Simulation summary

PBEsol+SOC predicts that the (1 1 0) facet of Ti-Nb-Mn-Ru compound TiNbMnRu [F-43m] (slab thickness = 4.3 Å) has a DOS near EF (about ±0.2 eV) of 1.254 states/eV per atom, a highest spin magnetic moment among all atomic sites of 2.789 Bohr magnetons and a maximum absolute site-resolved orbital moment m_orb of 0.019 Bohr magnetons.
HSE06 gives the (0 0 1) facet of Au-Ag-In compound Au3Ag4In2 [C2/m] (slab thickness = 8.2 Å) (remark: doubtful) a DOS near EF (about ±0.2 eV) of 0.283 states/eV per atom.
HSE06 gives a (100)-cut slab of V-Mn-Pd compound V2MnPd8 (roughly 13 angstroms thick, using the ordered phase's crystallographic axes, outermost palladium atoms replaced by silver) a DOS near EF (about ±0.2 eV) of 0.295 states/eV per atom, a spin polarization near the Fermi level of 5.72 % and a highest spin magnetic moment among all atomic sites of 4.478 Bohr magnetons.
LDA gives a (0001)-cut slab of Mg-Ag-In compound MgAg3In3 (~11 Å thick, indexed on the ordered crystal's axes) (remark: doubtful) a DOS near EF (about ±0.2 eV) of 0.362 states/eV per atom.
LDA gives the (1 1 0) facet of Rh-Pd-Zn compound Rh2PdZn3 [P4/mmm] (slab thickness = 8.4 Å) (remark: doubtful) a DOS near EF (about ±0.2 eV) of 0.565 states/eV per atom.
r2SCAN predicts that Mn3Fe4 [R3m] (remark: not the ground state) has a DOS near EF (about ±0.2 eV) of 0.780 states/eV per atom and a spin polarization near the Fermi level of -60.53 %.
HSE06 gives a (10-11)-cut slab of barium iron hydride (BaFe2H6) (roughly 9 angstroms thick, using the ordered phase's crystallographic axes, outermost hydrogen atoms replaced by fluorine) a DOS near EF (about ±0.2 eV) of 0.018 states/eV per atom and a highest spin magnetic moment among all atomic sites of 3.207 Bohr magnetons.
r2SCAN predicts that CrFe3Ir4 [I4/mmm] (remark: doubtful) has a DOS near EF (about ±0.2 eV) of 0.856 states/eV per atom, a spin polarization near the Fermi level of 4.88 % and a highest spin magnetic moment among all atomic sites of 2.894 Bohr magnetons.
HSE06 predicts that Ga3NAsSb [Cm] has a DOS near EF (about ±0.2 eV) of 0.064 states/eV per atom.
HSE06 gives the (1 0 0) facet of Y2Mo2Ge2C [C2/m] (slab thickness = 13.7 Å) a DOS near EF (about ±0.2 eV) of 0.315 states/eV per atom.
TM gives the Y-Rh-Au compound YRhAu2 [I-4m2] a DOS near EF (about ±0.2 eV) of 0.403 states/eV per atom and a mean Fermi speed of 5.160 10⁵ m/s.
PBEsol gives the (001) surface of CdSn4Te5 [I4/mmm] (15.5 Å film) a DOS near EF (about ±0.2 eV) of 0.134 states/eV per atom.